{"compound": "B4Ca2Ir2Ru3", "space_group": "Fmmm, No. 69", "method": "r²SCAN", "wavelength (dip in reflectance) [nm]": 530, "reflectance (dip in reflectance) [%]": 36}
{"compound": "Hf2P3Y", "space_group": "P-3m1, No. 164", "method": "r²SCAN", "states at the Fermi level [per eV per atom]": 0.30}
{"compound": "F5NaORb2Sn", "space_group": "I4mm, No. 107", "method": "r2SCAN + spin-orbit coupling", "valence spin splitting [meV]": 0.00, "conduction spin splitting [meV]": 0.00}
{"compound": "AgSn", "space_group": "Cmcm, No. 63", "method": "r²SCAN", "field gradient Vzz (Ag) [×10²¹ V/m²]": 3.86, "field gradient's asymmetry (Ag)": 0.45, "field gradient Vzz (Sn) [×10²¹ V/m²]": 2.84, "field gradient's asymmetry (Sn)": 0.46}
{"compound": "MgNi3P4Rh3", "space_group": "P-6m2, No. 187", "method": "r²SCAN", "unscreened plasma energy of free electrons [eV]": 3.12, "least unscreened plasma energy over polarisations [eV]": 2.99, "lowest plasmon [eV]": 20.58, "sunlight absorbed by an opaque piece [%]": 47, "daylight through a 10 nm film [%]": 27, "width of hyperbolic range [eV]": 0.00}
{"compound": "KInCl4", "space_group": "Pnna", "method": "r2SCAN+rVV10", "band centre from the valence band top (filled shells, Cl 3p) [eV]": -0.99}
{"compound": "AsNi3", "space_group": "Cmcm, No. 63", "method": "r²SCAN", "states at the Fermi level per eV per atom of its element (Ni 3d)": 0.75, "states at the Fermi level per eV per atom of its element (As 4s)": 0.054, "states at the Fermi level per eV per atom of its element (As 4p)": 0.33}
{"compound": "AgBeCl3", "space_group": "P21/c, No. 14", "method": "r2SCAN+rVV10", "distance to the next valence band [eV]": 0.00}
{"compound": "CaCuIn2", "space_group": "Cmcm, No. 63", "method": "r²SCAN", "absorption of a small sphere in water (400 to 700 nm) [μm²/μm³]": 14, "absorption of a small sphere in water (700 to 1350 nm) [μm²/μm³]": 5.5}
{"compound": "CrIn2Ni9", "space_group": "P4/mmm, No. 123", "method": "r²SCAN", "formation energy [eV per atom]": 0.0}
{"compound": "C12H17NO2S4", "space_group": "P-1, No. 2", "method": "r2SCAN+rVV10", "mean Bader basin volume (C) [Å³]": 10.1, "mean Bader basin volume (H) [Å³]": 6.2, "mean Bader basin volume (O) [Å³]": 18.7, "mean Bader basin volume (N) [Å³]": 14.8, "mean Bader basin volume (S) [Å³]": 17.9}
{"compound": "Al5Co2Zr", "space_group": "I4/mmm, No. 139", "method": "r²SCAN", "permittivity at 633 nm (ε1)": 5.3, "permittivity at 633 nm (ε2)": 18}
{"compound": "MgN6Sc2Ta3", "space_group": "C2/m, No. 12", "method": "r²SCAN", "plasma frequency [eV]": 3.79, "rms Fermi velocity [×10⁵ m/s]": 4.71, "resistivity times mean free path [×10⁻¹⁶ Ω m²]": 17.4, "lowest plasma frequency [eV]": 2.84, "highest plasma frequency [eV]": 4.69, "resistivity times mean free path along best axis [×10⁻¹⁶ Ω m²]": 12.0}
{"compound": "BiGaO6Ru", "space_group": "P42nm, No. 102", "method": "r²SCAN", "magnetic moment [μB per atom]": 0.0}
{"compound": "Ag2C2O6Sr", "space_group": "P-3, No. 147", "method": "r2SCAN+rVV10", "mean Bader charge (Ag) [e]": 0.68, "mean Bader charge (Sr) [e]": 1.68, "mean Bader charge (C) [e]": 2.33, "mean Bader charge (O) [e]": -1.29}
{"compound": "In2NiSc2Sn4", "space_group": "Cmmm, No. 65", "method": "r²SCAN", "formation energy [eV per atom]": -0.4}